{"compound": "gas-phase silylation reaction TiCl4 + Si2H6 → Ti(SiH3)Cl3 + SiH3Cl", "method": "ωB97X-D3(BJ)", "Ti-Si distance (new bond in the first product) [Å]": 2.51, "Ti-Si Mayer bond order (new bond in the first product)": 0.97, "Hirshfeld charge on the Ti in the first product [e]": 0.35, "Si-Cl distance (new bond in the second product) [Å]": 2.05, "Si-Cl Mayer bond order (new bond in the second product)": 1.13, "Hirshfeld charge on the Si in the second product [e]": 0.34}